| Compound | Symmetry | Method | Mean interband ε2 from 800 to 2500 nm |
|---|---|---|---|
| La2Pd2Te | P4/mbm | r2SCAN+rVV10 | 28 |
| tetragonal Ba6Au3N2 | I4/mmm | r2SCAN | 13 |
| Ba2IrAu | P21/m | r2SCAN | 20 |
| tetragonal V2CrRu | P4/mmm | r2SCAN | 30 |
| orthorhombic RhIn3 | Cmcm | r2SCAN | 37 |
| orthorhombic TiPdPt | Pnma | r2SCAN | 39 |
| orthorhombic Sc4BiP2 | Cmcm | r2SCAN | 14 |
| monoclinic TaRhPt4 | C2/m | r2SCAN | 62 |
| Ba2Pt4AuAs3 | P-4m2 | r2SCAN | 22 |
| orthorhombic TaWB2 | Pmc2_1 | r2SCAN | 44 |
| triclinic RhSi4As4 | P1 | r2SCAN | 13 |
| tetragonal Ba2AgAl7 | P-4m2 | r2SCAN | 28 |